Task: estimate the HSE06 result for the (21-34) surface of La3MoO6 in R-3 (ending in LaO over LaO and O, from the bulk band edges).
Answer: electron affinity χ 0.2 eV

Task: estimate the r2SCAN with HSE06 band edges result for a Cd_Ag center in CdCuAgSiS₄ in I-4, tetragonal.
Answer: (+/0) CTL above the VBM 2.08 eV and (+/0) CTL below the CBM 0.03 eV